Calculated properties

Calculations on Sb vacancy in half-Heusler ScPtSb in F-43m with r²SCAN with HSE06 band edges (remark: further charges may be stable) yield an ε(−1/0) − E_v of 0.26 eV, an E_c − ε(−1/0) of 0.68 eV, an ε(−2/−1) − E_v of 0.49 eV and an E_c − ε(−2/−1) of 0.45 eV. With r2SCAN meta-GGA, we obtain for a (001)-oriented orthorhombic BaZnC2N4 surface in Pbca (N-terminated, with C beneath) a position of filled surface states above the valence band edge of 0.61 eV, a depth of empty surface states below the conduction band minimum of 0.31 eV and a direction-averaged surface stress (tensile positive) of -0.9 N/m.